Computed values

According to r2SCAN meta-GGA, NbVSn [I4mm] has a net magnetic moment μ of 0.08 μ_B/atom.